DFT results

formula, symmetry, system, functional, remark, result, observed
LiNa2O4Sb, P-6m2, biaxially strained by +1% in the (0001) plane, PBE, -, volume 13.7 Å³/atom, -
As2In5Sb3, R3m, pressurized to 2 GPa, PET-OMAD-S (machine-learned potential), -, volume 30.7 Å³/atom, -
C2Fe3Ga2Mo3, P-4m2, -, PBE, -, volume 12.7 Å³/atom, -
GaIn3SSe3, P3m1, biaxially strained by -3% in the (0001) plane, LDA, -, "hole mass (harmonic mean over directions) 0.305 m_e; energy relative to the unstrained cell 14.44 meV/atom; mean in-plane stress, positive in tension -3.078 GPa", -
ZnSiO3, Imm2, started as Imm2, PBEsol, without LO-TO splitting, highest zone-center phonon 877 cm-1, -
HfN4O2PbSi2, P1, -, PBE, -, electron effective mass 0.82 m_e, -
N3NbTiZr, Imm2, -, PBE, -, density of states within about 0.2 eV of the Fermi level 0.414 states/eV per atom, -
ZrNb5, P2/m, -, MACE-MPA-0 (machine-learned potential), -, bulk modulus 145 GPa, -
AsCa2Rb2Sb, P4mm, biaxially strained by +1% in the (001) plane, LDA, -, "energy relative to the unstrained cell 0.807 meV/atom; mean in-plane stress, positive in tension 0.359 GPa", -
O8P4Zr7, P-1, -, SevenNet-l3i5 (machine-learned potential), -, formation energy -2.30 eV/atom, -
rutile magnesium fluoride, P42/mnm, biaxially strained by -3.6% in the (001) plane, PET-OMAD-S+D3(BJ) (machine-learned potential), -, lowest optical phonon at the zone centre (negative if imaginary) -48.86 cm⁻¹, -
CdS4Zn3, P3m1, biaxially strained by +1.5% in the (0001) plane, Stillinger-Weber (force field), -, "energy relative to the unstrained cell 4.227 meV/atom; mean in-plane stress, positive in tension 2.184 GPa", -
MoWS4, -, sheet, PBE, -, electron affinity 4.10 eV, -
AlInP2, P-4m2, -3% strain applied along the [001] axis, MACE-MPA-0 (machine-learned potential), without LO-TO splitting, highest zone-center phonon 398 cm-1, -
C7Mo2W5, Cm, +2.4% strain applied along the [001] axis, vdW-DF-cx, -, density of states within about 0.4 eV of the Fermi level 0.179 states/eV per atom, -
Li8O6Zr, R-3, -, LDA, -, computed smallest direct gap 5.170 eV, -
tetragonal barium titanate, -, "uniaxial ε_[001] = -3%, ε_⊥ = 0", PBE, -, "energy relative to the unstrained cell 4.178 meV/atom; uniaxial stress, positive in tension -3.218 GPa", -
rutile (titanium dioxide), -, biaxially strained by +0.75% in the (001) plane, PET-OMat-S (machine-learned potential), -, lowest optical phonon at the zone centre (negative if imaginary) -129.1 cm⁻¹, -
Ga4Mn, Im-3m, biaxially strained by +2.4% in the (001) plane, MACE-MPA-0 (machine-learned potential), -, "energy relative to the unstrained cell 8.407 meV/atom; mean in-plane stress, positive in tension 3.022 GPa", -
selenium, C2/m, -, r2SCAN, -, lattice constant a 6.942 Å; lattice constant b 3.813 Å; lattice constant c 5.201 Å; density 5.721 g/cm³; mean distance to the nearest neighbour 2.641 Å; β of the conventional cell 92.55 °, Se (granular): density 4.8 g/cm³
CoHfPt2Si4, Pm, -, PET-OMat-S (machine-learned potential), without LO-TO splitting, highest zone-center phonon 387 cm-1, -
Hf6N8TaZr, Fmm2, biaxially strained by +1% in the (100) plane, PBEsol, -, longest distance from N to its first shell of neighbours 2.288 Å; strain normal to the (100) plane -0.535 %, -
Ni3Pb2Pt3, P-4m2, -, PBEsol, -, volume 15.2 Å³/atom, -
AlGa3Sb4, P-43m, -, PBE+D3(BJ), doubtful: the gap is so narrow that the bands may be crossed or inverted, computed smallest direct gap 0.078 eV, -